Calculated properties

bare, unpassivated (-111) surface of the monoclinic polymorph of ZrO2, Cl atom (in Cl3Si; bonded to Si, and to Zr of the surface; Cl-Si 2.13 Å, Cl-surface Zr 3.11 Å) of the adsorbed product of the step SiCl3* → SiCl2* + Cl* (earlier: Si2Cl6 dissociates at its bond to SiCl3; SiCl3 = trichlorosilyl), coverage = 0.75/nm2 | r²SCAN+rVV10 (remark: the product may have lower forms) | height along the surface normal, measured from the adsorbate-free slab's topmost heavy atom: 2.1 Å
MgO in Fm-3m, Ag on Mg's site, charge 0, spin 1/2, about D4h symmetry, nucleus: Ag with 6 O at 2.14 to 2.26 Å, part of the defect and with the most spin | HSE06 (remark: transition-metal guests' couplings missed their lab check; the orbital term is left out, and may be large) | ¹⁰⁷Ag A-tensor principal component (smallest in magnitude): 24.8 MHz | ¹⁰⁷Ag A-tensor principal component (second largest in magnitude): 133 MHz | largest-magnitude principal value of A(¹⁰⁷Ag): 133 MHz | core-polarization contribution to the ¹⁰⁷Ag Fermi-contact hyperfine term: 20.7 MHz
monoclinic HfO2, S_O–In_Hf complex, most favourable atomic arrangement for each defect charge | DD-r²SCAN (remark: not checked against measurements) | trace of the relaxation volume tensor for q = -1, EF at the VBM: 8.7 Å³ | V_rel (q = -1, EF = CBM): 7.5 Å³ | dΔE_f/dε for (001) in-plane biaxial strain (positive in tension), q = -1, εF = 0 at the VBM: -315 meV/% | ∂E_form/∂ε for [100] uniaxial loading with free lateral relaxation, tensile strain positive, charge -1, Fermi energy at the VBM: -76 meV/%
perovskite-type BaTiO3 in which calcium replaces 2 of the barium atoms and zirconium replaces 2 of the titanium atoms in 8 formula units, one quasirandom supercell, unstressed, monoclinic Cm, pseudocubic a ≤ b ≤ c, single domain at T = 0 K under constant strain | LDA (remark: the same calculation in r2SCAN+rVV10 missed its lab check; functionals disagree over twofold along one direction; the cell is polar, so this may be a frozen ferroelectric's response) | smallest principal value of the zero-frequency dielectric tensor: 25.2 | intermediate principal static dielectric constant: 167 | static relative permittivity εr (maximum principal value): 176
(101) surface of α-cristobalite SiO2 with 4.9 Q³ silanols/nm², band of the rock of CH3 bonded to N (the highest in wavenumber of 3 such; 3 modes per cell) at the reacting site after the step Hf-O-H* + Hf(NMe2)4 → Hf-O-Hf(NMe2)3* + HNMe2 (earlier: HfCl4 binds at O-H and loses Cl as HCl, then H2O replaces the grafted group's Cl with OH, releasing HCl (three times)), in-plane cell area of 1.6 nm² | r²SCAN+rVV10 (remark: such values missed their lab check in r2SCAN+rVV10; the product may have lower forms) | harmonic vibrational frequency of the band's lowest mode: 1253 cm-1 | highest harmonic normal-mode frequency within the band: 1281 cm-1
indium gallium zinc oxide InGaZnO4 in P2/m, monoclinic, Zn_Ga–W_In complex, ordered-cation cell, In site, coordination number 6 (O), d_avg = 2.19 Å, M = 0 μB (q = +2), M = 1 μB (q = +1) | HISS (remark: such values missed their lab check) | FWHM at 0 K of the luminescence from hole capture by a centre of charge +1: 0.39 eV
diamond cubic Si in Fd-3m, Zn on Si's site next to interstitial Li, charge 0, spin 1/2, about C1 symmetry | r²SCAN on HSE06 geometries (remark: probably depends on the cell's size) | total spin-up minus spin-down population of the Li atoms: 0.01 electrons | total spin-up minus spin-down population of the Si atoms: 0.92 electrons | total spin-up minus spin-down population of the Zn atoms: 0.07 electrons
zinc-blende GaAs in F-43m, Ga on As's site next to a vacancy of As, charge +2, spin 1/2, about Cs symmetry | DD-PBE0 on HSE06 geometries (remark: probably depends on the cell's size) | total spin-up minus spin-down population of the As atoms: 0.46 electrons | total spin-up minus spin-down population of the Ga atoms: 0.54 electrons
a-In–Ga–Zn–O with cation ratio In:Ga:Zn = 5:1:6, O atom (bonded to 3 In; 2.80 Å from the defect) at an O vacancy with one H 3.7 Å away (charge -1; as H on metal; the missing O was bonded to 2 In and 2 Zn; the metals nearest to the vacant site are Zn at 1.8 Å, In at 2.0 Å, Zn at 2.3 Å, In at 2.7 Å and In at 3.4 Å) | LAK on r²SCAN geometries (remark: such values missed their lab check; a learned potential made the glass; it may ionize in a larger cell; metals trap two of the electrons, and in HSE06 such forms are almost never as stable as charge +1) | ¹⁷O NMR quadrupolar coupling parameter C_Q: 4.11 MHz
indium gallium oxide (amorphous, 1 In per 1 Ga), O atom (of those within 4 Å) whose 1s level changes most at an O vacancy (charge +2) | r²SCAN with half a core hole (remark: such values missed their lab check; a learned potential made the glass; some sites aren't minima in HSE06; some sites include a lasting rearrangement of the glass) | O K-edge onset (σ = 0.25 Mb, 1 eV broadening, calibrated to expt. ZnO peak, avg. of 38 sites): 531.76 eV | lowest O K-edge XAS onset energy among 38 sites (at a cross section of 0.25 Mb, broadened by 1 eV, aligned to the experimental ZnO peak): 530.61 eV | highest O K-edge XAS onset energy among 38 sites (at a cross section of 0.25 Mb, broadened by 1 eV, aligned to the experimental ZnO peak): 532.97 eV | 1σ dispersion in the onset position of the oxygen K absorption edge over 38 sites: 0.56 eV | O K-edge absorption onset averaged over the 10 sites bonded to 2 In and 1 Ga (0.25 Mb threshold, 1 eV broadening, calibrated to the measured ZnO peak): 531.43 eV | O K-edge absorption onset averaged over the 3 sites bonded to 2 In and 2 Ga (0.25 Mb threshold, 1 eV broadening, calibrated to the measured ZnO peak): 532.50 eV
gallium oxide Ga2O3 in C2/m, monoclinic, (-201) surface, β-gallia-type structure, axes b < c < a, β = 104°, 18.8 Å slab, relaxed in the 1×1 cell, a corrugated cut whose sides interlock by 0.03 Å, with Ga outermost on both sides, for the O atom 0.87 Å below the outermost atom | r²SCAN | outward displacement from the ideal bulk position: -0.59 Å | magnitude of the lateral shift from the unrelaxed bulk position: 1.00 Å | q_Bader: -1.26 e | nearest O–Ga separation: 1.803 Å
Ta3N5 glass, reaction Ta-N + CH3OH → Ta-OCH3 + H-N of one molecule with one Ta-N bond, one site picked for a low TS, d(Ta–N) = 2.11 Å, CN(attacked Ta) = 6 N, CN(leaving N) = 4 Ta, ∠Ta–N–Ta = 95°, 119°, 148° to the bond | r²SCAN on r²SCAN+rVV10 geometries (remark: barely checked against measurements; a learned potential made the glass; other bonds change too; probably about 0.2 eV too low, to judge by coupled cluster on molecules; the search is unsure in glasses with a metal; the attacked bond doesn't fully break) | TS energy (relative to the isolated molecule and bare glass): 1.72 eV | transition-state energy above the molecule's lowest state beside the bond: 0.59 eV
CH3CHCH3 adsorbed on Si/Ti-terminated Ti5Si3(0001) | rev-vdW-DF2 (remark: this method missed its lab check; the program warned about an electronic state) | formation energy relative to CH4(g) and H2(g): 0.42 eV
lone W adatom on the Ru-alloyed Mo(110) surface, with Ru in 25% of top-layer sites | r²SCAN+rVV10 (remark: not checked against measurements; the added element's arrangement is assumed) | Ea for hopping along the fast-diffusion direction: 1.179 eV | adatom–surface atom exchange barrier, Eex: 1.716 eV
AcBbA BcCaB-stacked bilayer In2S3 (α-In2Se3 structure) with the tetrahedral sides facing each other, 2 GPa out-of-plane compression, bottom-to-top site notation, anions capitalized | optB86b-vdW (remark: not checked against measurements; a layer's own planes slip at some shifts, so it may keep its form only by symmetry) | VBM energy with the top-side vacuum level set to zero: -7.171 eV | CBM energy referenced to the top-surface vacuum level: -6.227 eV
hexagonal La2O3, V_La–N_O complex, C1-symmetric defect at the 4-fold O site, q = +1 | HSE06 at r²SCAN's lattice | mean separation of the defect's nitrogen atom from 2 neighbouring oxygen atoms: 1.356 Å
surface-hydroxylated (0001) α-Al2O3 (areal density of bridging OH = 15.3 nm⁻²), adsorbed product of the step O-H* + Sb(OEt)3 → O-Sb(OEt)2* + EtOH, coverage = 0.73/nm2 | r²SCAN on r²SCAN+rVV10 geometries (remark: the product may have lower forms) | adsorbate-induced vacuum level shift relative to the adsorbate-free surface: 0.21 eV
zb-AlN:Li,Hf with Li on 12.5% and Hf on 25% of cation sites, fully relaxed Al30Hf12Li6N48 supercell, one special quasi-random structure | r²SCAN+rVV10 (remark: not checked against measurements) | energy relative to the wurtzite phase: 150.9 meV per formula unit
individual Ag adatom on the (110) face of silver | PBEsol (remark: the same calculation in r2SCAN+rVV10 missed its lab check on barriers) | Ea for hopping along the fast-diffusion direction: 0.319 eV | Ed (hopping, second easiest direction): 1.091 eV | adatom–surface atom exchange barrier, Eex: 0.343 eV
lone Cu adatom on the Ni-alloyed Al(111) surface, with Ni in 25% of top-layer sites | transition-state theory on RPBE (remark: not checked against measurements; the adatom is only metastable, as it can enter the surface; the search for paths was incomplete; a lower route may have been missed; a lower site may have been missed; the adatom is metastable, as it's lower once it enters or rearranges the surface; the clean slab's structure differs between functionals; the added element's arrangement is assumed; the prefactor is assumed, and may be tenfold off) | hop frequency per pathway in the easiest direction at 25 °C: 3.9e-14 s⁻¹ | hop frequency per pathway in the easiest direction at 100 °C: 9e-09 s⁻¹ | hop frequency per pathway in the easiest direction at 250 °C: 0.013 s⁻¹ | hop frequency per pathway in the easiest direction at 400 °C: 35 s⁻¹
β-Si3N4(0001) (clean, reconstructed surface), one impact of a neutral 5 eV Cl atom, θ = 0°, aim point 0.1 Å from the topmost Si, impact parameter 0.10 Å to an Si 0.6 Å below the top and 1.66 Å to an N at the top, T = 0 K, depth positive below the host's top atom, negative above | r²SCAN molecular dynamics (remark: one trajectory, not a mean) | E_kin of the slab at 119 fs: 2.66 eV | E_kin of the slab at 161.2 fs: 2.38 eV | E_kin of the slab at 203.3 fs: 1.76 eV | E_kin of the slab at 245.4 fs: 1.75 eV
2H-stacked WSe2 (P63/mmc) in which antimony substitutes for 1% of the selenium atoms (impurity density 3.2×10²⁰ cm⁻³), bulk layered structure, periodically repeated neutral impurities, r2SCAN+rVV10 lattice of the pure host, spin-orbit coupling not included | TASK on r²SCAN+rVV10 geometries (remark: the same calculation in HSE06 missed its lab check; the sampled k-points may miss some valleys) | hole optical effective mass: 0.864 m_0 | bare plasma energy: 0.717 eV
reaction Ru(dmbd)(CO)3* → Ru(CH3C(CH2)C(CH2)CH2)(CO)3* + H* on Al-terminated RuAl(100) precovered with 1.9 CH3CH(CH2)CH3 per nm², 1.61 nm² cell, dmbd: 2,3-dimethylbutadiene | harmonic transition-state theory on RPBE//rev-vdW-DF2 (remark: DFT didn't follow the whole path; may be too fast, as any rise to the separated fragments isn't counted; the reactant is unbound in this method, so this means little) | log10 of the forward rate constant in s⁻¹ at 200 °C: -6.7 | log10 of the forward rate constant in s⁻¹ at 300 °C: -3.5 | log10 of the forward rate constant in s⁻¹ at 400 °C: -1.2
Mg on Ga's site with added H near the interface of Al2O3 on GaN(0001), 6.2 Å inside GaN from interface 1, Al2O3/GaN on the (0001) Ga face | r²SCAN (remark: one site in one model; not checked against measurements) | defect passivation energy with a reservoir of H2 molecules and a mid-gap Fermi level in GaN (negative for an exothermic reaction): 0.17 eV